DFT results

DFT-r2SCAN predicts that HfMnCu₃Zn (R3m) (remark: not the ground state; doubtful: the cell and its end members may not have kept one structure) has an excess enthalpy over a mechanical mixture of F4̄3m HfCu₄Zn and F4̄3m HfMn₄Zn of 17.90 meV atom⁻¹.
LAK gives HfMn₃CuZn (R3m) (remark: doubtful: it includes the strain energy of another functional's geometry) an excess enthalpy over a mechanical mixture of F4̄3m HfCu₄Zn and F4̄3m HfMn₄Zn of 55.01 meV atom⁻¹.